First-principles data

With HSE06//r2SCAN+rVV10, we obtain for GaN(10-10) (one OH per top Ga, one H per top N) after HCl adsorption of 1.0 nm⁻² (0.99 nm² surface cell) (remark: a rebuilt layer, which a real surface needn't reach) a HOMO level of the slab's upper half relative to vacuum of -7.05 eV and a vacuum-referenced CBM projected on the upper half of the slab of -3.36 eV.